Computed values

MgSb2O6 (P-31m), elements: metals by HSE06 hybrid DFT -> formation energy of the most stable exchange antisite pair 3.63 eV
cubic AlSb, elements: metals by DFT-LDA -> formation energy of the most stable exchange antisite pair 2.39 eV
trigonal MnCo₃Ge₂ (P3̄m1), elements: metals by r2SCAN meta-GGA -> formation energy of the most stable exchange antisite pair 0.99 eV
Sr3Al2As4 (C2/c) by r²SCAN+rVV10 -> formation energy of the most stable exchange antisite pair 3.47 eV
Ag3Al (P4/nmm) by r2SCAN meta-GGA -> formation energy of the most stable exchange antisite pair -0.38 eV
Heusler Co₂TiGe by r2SCAN meta-GGA -> formation energy of the most stable exchange antisite pair 2.73 eV
Cr3S4-type FeTi₂S₄ (C2/m) by r2SCAN meta-GGA -> formation energy of the most stable exchange antisite pair 0.62 eV
hexagonal Zr₆PtPb₂ (P6̄2m) by r²SCAN+rVV10 -> formation energy of the most stable exchange antisite pair 1.48 eV
AgSbS (Pnma) by r2SCAN meta-GGA -> formation energy of the most stable exchange antisite pair 1.95 eV
stannite Cu₂ZnGeS₄, elements: metals by r²SCANh -> formation energy of the most stable exchange antisite pair 0.22 eV
tau-Hf₂Ni₂₁B₆ by r2SCAN meta-GGA -> formation energy of the most stable exchange antisite pair 0.91 eV
orthorhombic MgGeN₂ by r2SCAN meta-GGA -> formation energy of the most stable exchange antisite pair 2.10 eV
VFeCo4Ga2 (P4/mmm), elements: metals by r2SCAN meta-GGA -> formation energy of the most stable exchange antisite pair 0.53 eV
K2CdSnTe4 (I-42m) by r2SCAN meta-GGA -> formation energy of the most stable exchange antisite pair 0.65 eV
trigonal NiVTe₂ (P3̄m1), elements: metals by r²SCAN+rVV10 -> formation energy of the most stable exchange antisite pair -0.11 eV
monoclinic UFeZn₂ (P2₁/m) by r2SCAN meta-GGA -> formation energy of the most stable exchange antisite pair 1.61 eV
tetragonal Os₃Si (P4/mmm) by r2SCAN meta-GGA -> formation energy of the most stable exchange antisite pair 1.95 eV
rhombohedral Ba₂Ni₂Ir (R3̄m) by r²SCAN+rVV10 -> formation energy of the most stable exchange antisite pair 0.29 eV
orthorhombic Cd₂ZnTe₂Se (Imm2), elements: metals by r2SCAN meta-GGA -> formation energy of the most stable exchange antisite pair -0.07 eV
FeNi5 (C2/m) by r2SCAN meta-GGA -> formation energy of the most stable exchange antisite pair -0.28 eV
tetragonal Ag₂MnGeTe₄ (I4̄2m) by r2SCAN meta-GGA -> formation energy of the most stable exchange antisite pair 0.05 eV
orthorhombic Nd₃CuGe₂ (Pnma) by r2SCAN meta-GGA -> formation energy of the most stable exchange antisite pair 1.27 eV
hexagonal GdMgPd (P6̄2m) by r2SCAN meta-GGA -> formation energy of the most stable exchange antisite pair 0.85 eV
AgInSnSe4 (I-4), elements: metals by r²SCAN+rVV10 -> formation energy of the most stable exchange antisite pair 0.36 eV